Computed values

DFT (r2SCAN) gives LiCu4Sn (F-43m) an E_f of -0.10 eV atom⁻¹.
DFT (r2SCAN) predicts that PoO2 (P63/mmc) has an E_f of -0.43 eV atom⁻¹. When PoO2 (cubic, Fm-3m) is measured, the formation enthalpy is -252 kJ/mol (298.15 K).
DFT (r2SCAN) predicts that Sc3GaZr3O12 (R3) has an E_f of -3.55 eV atom⁻¹.
r2SCAN+rVV10 gives BiNOF6 (P-1) an E_f of -1.58 eV atom⁻¹.
DFT (r2SCAN) predicts that ordered CuSe0.5S0.5 (P4/nmm) has an E_f of -0.13 eV atom⁻¹.
r2SCAN+rVV10 gives ZnBe3Se4 (P-43m) an E_f of -0.89 eV atom⁻¹.
hybrid DFT (HSE06) gives Rb2PbUO6 (Fm-3m) an E_f of -2.12 eV atom⁻¹.
hybrid DFT (HSE06) predicts that Pb4Zr3TiO12 (P21) has an E_f of -2.48 eV atom⁻¹.
r2SCAN+rVV10 predicts that Y2SnSiTe6 (Cmc21) has an E_f of -0.89 eV atom⁻¹.
r2SCAN+rVV10 gives CsK2TaTe4 (Pnma) an E_f of -0.98 eV atom⁻¹.
r2SCAN+rVV10 predicts that Li7MgCu4Ge4 (P-43m) has an E_f of -0.31 eV atom⁻¹.
r2SCAN+rVV10 predicts that Bi3SbS6 (P21) has an E_f of -0.34 eV atom⁻¹.
r2SCAN+rVV10 gives Tl3AlSi2Te6 (P-31c) an E_f of -0.28 eV atom⁻¹.
DFT (r2SCAN) gives ScMg9N2 (R3m) an E_f of -0.52 eV atom⁻¹.
DFT (r2SCAN) gives Ta5Fe6GeSb4 (I-4) an E_f of -0.08 eV atom⁻¹.
DFT-PBEsol predicts that Sr4Pt6O19 (I23) has an E_f of -1.28 eV atom⁻¹.